DFT results

Calculations on Zn3Cs2Si2Se8 (C2) with r²SCAN+rVV10 yield a calculated least direct gap of 2.17 eV. Calculations on ThFeBr6 (C2/c) with r²SCAN+U yield a calculated least direct gap of 3.07 eV. Calculations on HgCsOBr (Cmcm) with HSE yield a calculated least direct gap of 3.86 eV. Calculations on OsRhCa2O6 (P2_1/c) with r²SCAN yield a calculated least direct gap of 0.72 eV. With HSE, we obtain for SnHgTl2Te4 (I-42m) a calculated least direct gap of 1.01 eV. Calculations on angelellite (Fe4O3(AsO4)2) (P-1) with r²SCAN+U yield a calculated least direct gap of 2.51 eV. Calculations on WAgBa2O6 (I4/m) with r²SCAN yield a calculated least direct gap of 0.44 eV. With r²SCANh, we obtain for CuAcSrH6 (Cm) a calculated least direct gap of 1.82 eV, a density of 5.97 g/cm³ and an energy above competing phases of 22 meV/atom. With HSE, we obtain for CsLuOF2 (P4/mmm) a calculated least direct gap of 5.25 eV. With r²SCAN+D4, we obtain for SbSCl7 (P-1) a calculated least direct gap of 1.94 eV. With r²SCAN+rVV10, we obtain for MoScCuCl7 (P-1) a calculated least direct gap of 1.69 eV. With HSE, we obtain for SnNa2S3 (Cc) a calculated least direct gap of 2.91 eV.